Calculated properties

Q: What does rSCAN give for ScTa [No. 164]?
A: The formation energy is 0.22 eV per atom.

Task: estimate the DFT-PBEsol result for ZrWC₂ [No. 123].
Answer: B0 309 GPa